First-principles data

free-standing (111) slab of polar orthorhombic (Pca21) ZrO2 with 5 cation layers, polar axis c, with 1 HF taken up on each face per 46 Å² cell; PBEsol on r2SCAN+rVV10 geometries (remark: not checked against measurements; it may have no barrier to the lower form; sensitive to the arrangement of H; only metastable); difference in vacuum energy level, positively poled face minus negatively poled face -1.34 eV
one Bi atom on a perfect, vacancy-free 1T-PtS2 ML sheet (freestanding), at the transition state for passing through; r2SCAN+rVV10; sheet deformation energy 6.91 eV
low-density a-InGaZnO4 (5.53 g/cm³) with interstitial Cl, at a site where it rests at charge -1 as a chloride ion, with Cl bonded to Zn at 2.28 Å, Zn at 2.63 Å, Fermi level at the conduction band minimum, against ½Cl2; HSE06 (relaxed in HSE06) (remark: a learned potential made the glass; not checked against measurements; one site in one model); energy required to form the defect in charge state -1 -0.94 eV
addition channel of the gas-phase WOF4 + HI reaction leading to W(OH)F4I; transition-state theory with Eckart tunneling on PW6B95-D3(BJ)//ωB97X-D3(BJ) (remark: not checked against measurements; may be far slower at low pressure); log10 of the high-pressure-limit rate constant (cm³ molecule⁻¹ s⁻¹) at 100 °C -26.0; log10 of the high-pressure-limit rate constant (cm³ molecule⁻¹ s⁻¹) at 200 °C -23.3; log10 of the high-pressure-limit rate constant (cm³ molecule⁻¹ s⁻¹) at 300 °C -21.5; log10 of the high-pressure-limit rate constant (cm³ molecule⁻¹ s⁻¹) at 400 °C -20.2
ZnO (wurtzite), Sr content 4.17% of cation sites, stress-free, one quasi-random Zn46Sr2O48 cell, uniform polarization reversal through the layered hexagonal structure; DFT-r2SCAN (remark: the same calculation in r2SCAN+rVV10 missed its lab check; real films switch at far lower fields); forward-switching intrinsic E_c, from the steepest gradient of the energy–polarization path 19.6 MV/cm; theoretical intrinsic coercivity from the steepest slope of the polarization-reversal path, backward 19.5 MV/cm
gas-phase dissociative ionization e⁻ + Ir(MeCp)(CO) → Ir(MeCp) + CO⁺ + 2 e⁻; ωB97M-V//ωB97X-D3(BJ) (remark: not checked against measurements; a ground state's spin is unsure); 0 K thermochemical threshold energy 17.03 eV
polar orthorhombic (Pca21) Hf0.5Zr0.5O2 with Si on 6.25% of the cation sites and uncompensated vacancies on 3.12% of the O sites, stress-free, one quasi-random Hf15Zr15Si2O62 cell; r2SCAN+rVV10 (remark: the polar phase is strongly distorted); effective coordination number around Si 3.9; mean interatomic distance from Si to its bonded neighbors 1.759 Å; effective coordination number around Hf 6.3; mean interatomic distance from Hf to its bonded neighbors 2.113 Å; effective coordination number around Zr 6.4; mean interatomic distance from Zr to its bonded neighbors 2.137 Å
RP-structured Ca3Ti2O7, (001) film at -2% biaxial strain, space group Cmc21, the ideal Ruddlesden-Popper cell's axes a ≤ b, single domain at 0 K and fixed strain; DFT-PBEsol (remark: the same calculation in r2SCAN+rVV10 missed its lab check; the cell is polar, so this may be a frozen ferroelectric's response); average static permittivity ⟨ε_s⟩ 64.9; out-of-plane static κ 30.7; total (electronic + ionic) dielectric constant along a 81.9; static permittivity in the b direction 81.9; static permittivity parallel to the c axis 30.7
gas-phase abstraction Co(tmeda)Cl2 + H → Co(tmeda)Cl + HCl, tmeda: tetramethylethylenediamine; ωB97M-V//ωB97X-D3(BJ); κ_Eckart (highest TS, 100 °C) 1; κ_Eckart (highest TS, 200 °C) 1; κ_Eckart (highest TS, 300 °C) 1; κ_Eckart (highest TS, 400 °C) 1
second transition state in the aqueous cleavage of the Si-Si bond of Si(SiH3)F2-SiH3 (a cluster model of silicon) by HF2⁻, 3 further explicit waters, etchant at 1 mol/L, associative path; at this point: Si-F forms and H transfer; B3LYP-D4/C-PCM; Si(central)–Si(leaving) bond length 2.379 Å; modulus of the imaginary frequency ω_i 210 cm-1; Si···F distance for the bond being formed 2.255 Å; bond angle between the attacking and departing groups 179 degrees
amorphous multicomponent oxide with In, Ga and Zn cations in a mole ratio of 10:1:1, Zn atom (bonded to 4 O at 1.91 to 2.06 Å), defect-free, quenched sample 3; HSE06 on r2SCAN geometries (remark: such values missed their lab check; a learned potential made the glass; the sign means little, as η is near 1); ⁶⁷Zn quadrupolar coupling constant C_Q -19.6 MHz
individual Fe atom on a free-standing 1H-WS2 monolayer in which O occupies one S site of the upper S plane; RPBE on r2SCAN+rVV10 geometries (remark: not checked against measurements; assumes that the spin changes freely); activation energy for passing through the sheet from above, starting from the landing site 3.22 eV; E_b(bottom→top) through the sheet, referenced to the landing site 3.64 eV
the aqueous cleavage of the Si-N bond of SiF3-NHSiH3 (a cluster model of silicon nitride) by H2SO4, 3 further explicit waters, etchant at 1 mol/L, its parts already together, associative path; r2SCAN-D4/SMD//B3LYP-D4 (remark: this method missed its lab check; no saddle was found, so a constrained structure stands in for it); Gibbs free energy change from the isolated reactants to transition state 3 (silicon–nitrogen bond scission) at 25 °C 21.9 kJ/mol
CoSi2 (cobalt disilicide) in Fm-3m, suspended (111)-oriented film, 0.61 nm in thickness,, 6 atomic layers, both faces Si-terminated and cut 0.77 Å above the next Co layer, 300 K, current along [10-1]; PBEsol on rescaled r2SCAN geometries (remark: not checked against measurements); ballistic conductance per unit width at E − E_F = -0.2 eV 9.99 G₀/nm; ballistic conductance per unit width at E − E_F = -0.1 eV 9.29 G₀/nm; ballistic conductance per unit width at E − E_F = +0.1 eV 7.34 G₀/nm; ballistic conductance per unit width at E − E_F = +0.2 eV 6.27 G₀/nm
bare (10-10)-oriented wurtzite ZnO surface, etch step COF2(g) → COF (on 1 O and 1 Zn) + F (on 2 Zn) (COF2 breaking its C-F bond), 1.34 nm² cell; r2SCAN+rVV10 (remark: the path starts from an adduct; the saddle covers only a later part of the step); ZPE(TS) − ZPE(adsorbed reactant) -0.02 eV
the gas-phase ion-pair formation e⁻ + MoFCl2 → MoFCl⁺ + Cl⁻ + e⁻; ωB97M-V//ωB97X-D3(BJ) (remark: not checked against measurements); 0 K thermochemical threshold energy 9.21 eV
amorphous multicomponent oxide with In, Ga and Zn cations in a mole ratio of 3:1:2, H atom (neighbours In at 1.80 Å (which has 3 O), In at 2.10 Å (5 O); nearest O at 2.67 and 2.69 Å) at an O vacancy holding two H (charge 0; as two H on metals; the missing O was bonded to 2 In and 1 Ga; nearest metals In at 1.8 Å, Ga at 2.1 Å, In at 2.4 Å, Ga at 3.1 Å and Zn at 3.4 Å); LAK on r2SCAN geometries (remark: such values missed their lab check, which had only other elements; a learned potential made the glass; includes a lasting rearrangement of the glass); ²H quadrupole coupling constant C_Q 0.062 MHz; electric-field-gradient (EFG) asymmetry η 0.15
β-gallium(III) oxide, complex formed by a gallium vacancy defect and indium substituting for gallium (Vac_Ga–In_Ga), in its lowest form at each charge; DFT-r2SCAN (remark: the supercell may bias an open shell's anisotropy; not checked against measurements); slope of defect formation energy vs. (001) biaxial tensile strain, charge state -1, Fermi level at VBM -10 meV/%; linear coefficient of E_f(ε) for uniaxial stress in the [100] direction, ε > 0 in tension, charge state -1, ε_F at the VBM -35 meV/%
perovskite-phase SrTiO3 with 1 magnesium and 2 niobium co-substituted for titanium in every 8 formula units, lowest arrangement found, stress-free, space group P1, pseudocubic axes a ≤ b ≤ c, single domain at 0 K and fixed strain; r2SCAN+rVV10 with PBEsol's Born charges and ε∞ (remark: this method missed its lab check; a very soft mode makes the permittivity uncertain along one axis; functionals disagree over twofold along one direction; the cell is polar, so this may be a frozen ferroelectric's response; its symmetry isn't settled; omits the quantum motion that keeps real SrTiO3 non-polar); average static permittivity ⟨ε_s⟩ 800; total (electronic + ionic) dielectric constant along a 1820; static permittivity in the b direction 493; static permittivity parallel to the c axis 84.1
clean Si(001)-2×1, gain peak (mostly the P-H stretch of PH2 bonded to Si) in the infrared difference spectrum (after less before, reacting groups only, field normal to the surface, 20 cm-1 line width) of the step PH3(g) → PH2* + H* (at the two atoms of one dimer (bare Si and bare Ge)), 2.4 nm² cell; r2SCAN+rVV10 (remark: the product may have lower forms); harmonic wavenumber 2355 cm-1
cristobalite-like germanium diselenide in I-42d, antimony substituting for selenium (Sb_Se); r2SCAN+rVV10 with HSE06 band edges (remark: such peaks were too low in GaN; this method missed its lab check on levels); PL band maximum ħω_max for radiative capture of a VBM hole in charge state -1 1.31 eV
fluorine-on-oxygen substitutional defect in amorphous indium-gallium-zinc oxide (In:Ga:Zn molar ratio of 5:1:3), at an O site originally bonded to In at 2.07 Å, Zn at 2.15 Å, In at 2.23 Å, In at 2.34 Å, Fermi level at the conduction band minimum, against ½F2 and ½O2; HSE06 (relaxed in HSE06) (remark: a learned potential made the glass; not checked against measurements; one site in one model; may include the glass's own relaxation); energy required to form the defect in charge state +1 -1.74 eV
RhAl (rhodium aluminide) in Pm-3m, freestanding [110]-oriented nanowire, 1.2 nm in diameter,, 36 atoms per repeat, as Al18Rh18, 300 K, current along the wire; PBEsol on rescaled r2SCAN geometries (remark: not checked against measurements; a slightly lower magnetic state may exist); Sharvin conductance 10.6 G₀; ballistic electrical conductance divided by cross-section area 0.729 ×10¹⁵ S/m²; ballistic conductance per unit area normalised by its bulk value 1.72; relative conductivity σ/σ_bulk (constant-τ approximation, same τ for both) 1.00
GaP (gallium(III) phosphide), silicon interstitial (Si_i); DFT-r2SCAN; Q_Bader(Si), q = +2 0.93 e
regular In-O bond near the boundary between an amorphous SiO2 layer and its amorphous InGaZnO4 underlayer (model 2), 0.4 Å into the amorphous SiO2 from interface 1, total charge 0, reaction: In-O + NH3 → In-NH2 + H-O; r2SCAN + transition-state theory with a kT/h prefactor (remark: one path at one site in one model; the bonds that change differ from those named; may include a change elsewhere in the stack; not checked against measurements); log10 k_f (k_f in s⁻¹, ZPE-corrected) at 125 °C -26.4; log10 k_f (k_f in s⁻¹, ZPE-corrected) at 400 °C -10.1; base-10 logarithm of the reverse rate constant (s⁻¹) including zero-point energy at 125 °C 8.1; base-10 logarithm of the reverse rate constant (s⁻¹) including zero-point energy at 400 °C 10.3
atomic hydrogen overlayer on the Si/Ti-terminated (131) surface of C54-phase TiSi2 (a < b < c setting), 1.11 nm² cell; harmonic free energies on r2SCAN+rVV10//rev-vdW-DF2 (remark: not checked against measurements; rough, and ignores reactions); equilibrium surface density of the adlayer, 200 °C, 10 Pa H2 0.0 per nm²; equilibrium surface density of the adlayer, 300 °C, 10 Pa H2 0.0 per nm²; equilibrium surface density of the adlayer, 400 °C, 10 Pa H2 0.0 per nm²
a regular Si-O bond near the interface of SiO2 on Si0.75Ge0.25(001) strained to Si, 0.6 Å into the Si0.75Ge0.25 from interface 1, total charge 0, reaction: Si-O + H2O → Si-OH + H-O; r2SCAN+rVV10 (remark: one path at one site in one model; not checked against measurements); forward activation energy 1.64 eV
A-lanthana, germanium substituting for lanthanum (Ge_La), in its lowest form at each charge; DFT-HSE06 (remark: not checked against measurements); relaxation volume ΔV_rel of the +1 charge state, Fermi energy at the valence band edge 0.8 Å^3; charge-state +1 relaxation volume, Fermi level pinned to the conduction band edge 1.6 Å^3; slope of defect formation energy vs. (001) biaxial tensile strain, charge state +1, Fermi level at VBM 205 meV/%; linear coefficient of E_f(ε) for uniaxial stress in the [100] direction, ε > 0 in tension, charge state +1, ε_F at the VBM 35 meV/%
third transition state in the aqueous cleavage of the Si-N bond of Si(NHSiH3)2(NH2)-NHSiH3 (a cluster model of silicon nitride) by acid hydrolysis with H3O⁺, 3 further explicit waters, etchant at 1 mol/L, associative path; at this point: H transfer; B3LYP-D4/C-PCM; Si–N distance to the leaving group 1.812 Å; modulus of the imaginary frequency ω_i 658 cm-1
an adlayer of SiH3 on Mo(110), 1.12 nm² cell; r2SCAN+rVV10//rev-vdW-DF2 (remark: at best metastable in rev-vdW-DF2); mean reaction energy per adsorbate for forming the adlayer from SiH4(g) and H2(g), at 3.6 nm⁻² -2.46 eV; mean reaction energy per adsorbate for forming the adlayer from SiH4(g) and H2(g), at 4.5 nm⁻² -2.41 eV; mean reaction energy per adsorbate for forming the adlayer from SiH4(g) and H2(g), at 5.3 nm⁻² -2.37 eV; mean reaction energy per adsorbate for forming the adlayer from SiH4(g) and H2(g), at 6.2 nm⁻² -2.21 eV; mean reaction energy per adsorbate for forming the adlayer from SiH4(g) and H2(g), at 7.1 nm⁻² -1.93 eV
previously adsorbate-free (100) face of MgO loaded with 8.5 HBr per square nanometer, 1.41 nm² cell; r2SCAN+rVV10 (remark: a rebuilt layer, which a real surface needn't reach); Q_Bader (mean, before modification) of surface Mg that ends up bonded to 1 added Br 1.74 e; mean QTAIM (Bader) atomic charge of surface Mg in the modified surface, 1 added Br attached 1.75 e; mean d(Mg–O) of intact back bonds, pre-modification, surface Mg receiving 1 added Br 2.095 Å; final mean length of surviving Mg–O back bonds at surface Mg coordinated by 1 added Br 2.101 Å
amorphous Al2O3 film on amorphous SiO2, O atom (bonded to 3 Al at 1.73 to 1.88 Å; 3.7 Å from the defect's centre; 5.4 Å into the amorphous Al2O3 from the interface) at an O vacancy (charge 0; 4.4 Å into the amorphous Al2O3 from the interface) in a stack; r2SCAN ΔSCF on HSE06 geometries (remark: atoms' shifts narrowly missed their lab check; one small model of the interface; includes a wider rearrangement of the stack; atoms move off their sites); E_B − ⟨E_B⟩ for O 1s (average taken inside the amorphous Al2O3 without the defect) -0.39 eV